DFT results

## Au_Ru substitutional defect in amorphous Ru₇₂B₂₈, average over sites
RPBE on r2SCAN geometries results
remark: the same calculation in r2SCAN missed its lab check; a learned potential made the glass; some hops end in hardly any well; some hops differ from the host atom's; sites were chosen for an easy hop of the host's atom
activation energy of the vacancy hop relative to that of Ru itself (difference in barriers minus vacancy binding): -0.72 eV

## Pt_Ru substitutional defect in amorphous Ru₅₀Zr₅₀, average over sites
r²SCAN results
remark: this method missed its lab check; a learned potential made the glass; sites were chosen for an easy hop of the host's atom
activation energy of the vacancy hop relative to that of Ru itself (difference in barriers minus vacancy binding): -0.05 eV